Simulation summary

Q: What does band alignment in G0W0 (on r2SCAN's bands) give for the (112) surface of MgSeO4 in Cmcm?
A: The ionisation energy by G0W0 at the most stable face is 10.47 eV and the electron affinity by G0W0 at the most stable face is 3.66 eV.

Q: What does band alignment in G0W0 (on r2SCAN's bands) give for the (010) surface of ordered Cd0.2Zn0.8Se0.8S0.2 in #44?
A: The ionisation energy by G0W0 at the most stable face is 6.96 eV and the electron affinity by G0W0 is 4.33 eV.

Q: What does band alignment in G0W0 (on r2SCAN's bands) give for the (010) surface of Tl4As2S5 in #8 (remark: a learned potential puts a cut that couldn't be used 0.09 J/m² lower)?
A: The ionisation energy by G0W0 at the most stable face is 5.80 eV and the electron affinity by G0W0 at the most stable face is 3.98 eV.

Q: What does band alignment in G0W0 (on r2SCAN's bands) give for the (010) surface of PdBa2H4 in #62?
A: The ionisation energy by G0W0 at the most stable face is 4.08 eV and the electron affinity by G0W0 is 1.51 eV.